* (010) orthorhombic Mo1 W2 surface [Fmmm, #69], 8.9 Å thick film: PBE (remark: doubtful: it includes the strain energy of another functional's geometry) E_surf 3.2 J/m²